compound; symmetry; functional; result; experiment
gadolinium hafnium oxide (Gd2Hf2O7); No. 227; HSE06; calculated Eg (direct) 5.04 eV; -
BaLaMgRuO6; No. 7; HSE06; calculated Eg (direct) 2.70 eV; -
orthorhombic ZnGeN2; No. 33; HSE06; calculated Eg (direct) 3.30 eV; band gap 3.3 eV (orthorhombic, direct)
CdGa4P4S; No. 160; HSE06; "calculated Eg (direct) 2.31 eV; calculated band gap including spin-orbit coupling 2.27 eV; density 4.27 g/cc; E_compound − E_competing phases 22 meV/atom"; -
CsNO3; No. 59; HSE06; "calculated Eg (direct) 5.23 eV; calculated band gap including spin-orbit coupling 5.23 eV"; -
gadolinium molybdenum oxide (Gd4Mo4O11); No. 55; HSE06; calculated Eg (direct) 0.75 eV; -
silver manganese chloride (AgMn3Cl8); No. 12; HSE06; calculated Eg (direct) 0.40 eV; -
strontium cadmium sulfide (SrCdS2); No. 62; HSE06; calculated Eg (direct) 2.69 eV; -
Cd4TeSeS2; No. 121; HSE06; "calculated Eg (direct) 1.59 eV; calculated band gap including spin-orbit coupling 1.43 eV"; -
Ag2AlBSe4; No. 82; HSE06; calculated Eg (direct) 2.40 eV; -
ZnSiF6; No. 148; HSE06; calculated Eg (direct) 8.77 eV; -
calcium cadmium selenide (CaCdSe2); No. 129; HSEsol; "calculated Eg (direct) 2.27 eV; calculated band gap including spin-orbit coupling 1.83 eV; density 5.42 g/cc; E_compound − E_competing phases 76 meV/atom"; -